{"formula": "scandium aluminum nitride ScAlN₂", "sg": "P3m1, No. 156", "case": "-1.2% strain applied along the [112̄0] axis", "xc": "GW (G0W0@PBEsol)", "calculated smallest direct gap [eV]": 4.588}